DFT results

When an atomically thin sheet of BiSbTe3 is calculated with GGA-PBE, the theoretical electronic band gap is 0.81 eV.

When an atomically thin sheet of WV2MoO10 is calculated with rev-vdW-DF2 (remark: doubtful: the gap is so narrow that the bands may be crossed or inverted), the theoretical electronic band gap is 0.11 eV.